At the r²SCAN+rVV10 level, monoclinic K3AsBr6 (No. 14) shows a ΔH$_{f}$ of -1.4 eV atom⁻¹.

According to r²SCAN, Al$_{6}$PdZr$_{2}$ (P-3m1) has a R at λ = 450 nm of 53 %, a R at λ = 550 nm of 54 %, a R at λ = 633 nm of 56 % and a R at λ = 650 nm of 57 %.